DFT results

Sr6ZnIn [C2/m, #12], yttrium at the strontium position (Y_Sr) (12-fold site), 1 of 24 replaced
functional: BEEF-vdW
DOS near EF (about ±0.4 eV): 1.016 states/eV per atom

ZrCoC(10-10) surface [P-62m, #189], 5.1 Å thick film
functional: PBEsol
net spin moment: 0.06 Bohr magnetons per atom

C54-TiSi2, lead at the silicon position (Pb_Si), 1 of 24 replaced
functional: r²SCAN+SOC
remark: doubtful: it includes the strain energy of another functional's geometry
substitutional energy: 2.48 eV

Sr2AlNbO6 [Fm-3m, #225]
functional: HSE06
calculated largest gap near EF: 4.516 eV
calculated gap between the highest occupied and lowest unoccupied levels: 4.516 eV

Ir4Ni5(110) surface [I4/mmm, #139], 11.0 Å thick film
functional: HSE06
work function φ: 5.20 eV

LiAlSi [F-43m, #216], germanium at the silicon position (Ge_Si), 1 of 16 replaced
functional: r²SCAN+SOC
substitutional energy: -0.32 eV

NbAu(100) surface [Cmme, #67], 3.6 Å thick film
functional: HSE06
work function φ: 4.20 eV

HfN [P63/mmc], (10-10) surface, 10.8 Å film
functional: r2SCAN
DOS near EF (about ±0.2 eV): 0.358 states/eV per atom

TaCo3 [I4/mmm], (100) surface, 7.2 Å film
functional: HSE12s
net spin moment: 1.16 Bohr magnetons per atom

Ag2B2SSe3 [C2]
functional: HSE06
volume per atom: 18.2 A^3/atom

MnNiZn4Cd2 [P4/mmm, #123]
functional: PET-OMat-S (machine-learned potential)
modulus of rigidity (Hill average): 27.58 GPa
Hill-averaged Young's modulus: 72.90 GPa
c11: 125.9 GPa
c12: 25.24 GPa
c13: 57.09 GPa
c33: 83.78 GPa

BaMg2As2O8 [R-3, #148], molybdenum at the arsenic position (Mo_As), 1 of 8 replaced
functional: N12
calculated largest gap near EF: 3.727 eV
calculated gap between the highest occupied and lowest unoccupied levels: 0.000 eV

Sn2CGe [Pmc21, #26]
functional: r2SCAN
DOS near EF (about ±0.4 eV): 0.080 states/eV per atom

HfMoN2 [P-6m2, #187], neutral interstitial molybdenum (Mo_i), 32-site supercell
functional: HSE06
DOS near EF (about ±0.4 eV): 0.326 states/eV per atom

T′-La2CuO4, phosphorus at the oxygen position (P_O) (4-fold site), 1 of 20 replaced
functional: r2SCAN
unit cell dimension a: 4.019 Å
lattice parameter c: 12.91 Å
average distance from the dopant site to its 4 nearest neighbors: 2.232 Å
atomic volume change ΔΩ/Ω0: 3.698 %

BaMgZn2Ga2 [P-3m1, #164], neutral gallium vacancy (V_Ga), 24-site supercell
functional: HSE06
DOS near EF (about ±0.4 eV): 0.378 states/eV per atom